TPSS gives Sr<sub>4</sub>CaCdAl<sub>14</sub> (I-42m, no. 121) (remark: doubtful: it includes the strain energy of another functional's geometry) an energy of mixing from Sr2CaAl7 and Sr2CdAl7 in the P-4m2 structure of 11.24 meV/atom.